Simulation summary

Crystal & Space group & Theory & Remark & Electron band mass [m_0] \\
\hline
HfZr4Se10 & P-3m1 & optB88-vdW & - & 0.50 \\
orthorhombic HfSi$_2$GeO$_8$ & Cmmm & r2SCAN+rVV10 & - & 0.52 \\
tetragonal Ca$_4$BiS$_2$Br & I4/mmm & r²SCAN & doubtful & 0.39 \\
monoclinic GdSbO$_4$ & P2/c & optB86b-vdW+U & - & 0.41 \\
tetragonal PoAlGaTe$_4$ & I$\bar{4}$ & GGA-PBEsol & - & 0.20 \\
tetragonal SrHN & I4mm & optB88-vdW & - & 0.29 \\
monoclinic GaAl$_2$NP$_2$ & Cm & revTPSS & - & 0.35 \\
trigonal In$_4$P$_3$As & P3m1 & DFT-LDA & - & 0.03 \\